crystal & system & method & remark & IR band intensity per simulation cell (electric field along the surface normal) [km/mol] \\
\hline
(101) surface of α-cristobalite SiO$_{2}$ with 4.9 Q³ silanols/nm² & band of the B-O stretch of O bonded to B and Si (mixed with the B-O stretch of O bonded to B and Hf; one mode per cell) at the reacting site after the step B-O-H* + HfCl4 → B-O-HfCl3* + HCl (earlier: BCl3 binds at O-H and loses Cl as HCl, then H2O replaces the grafted group's Cl with OH, releasing HCl (twice)), 1.6 nm² surface cell & DFT (PBEsol) & not checked against measurements; the product may have lower forms & 350 \\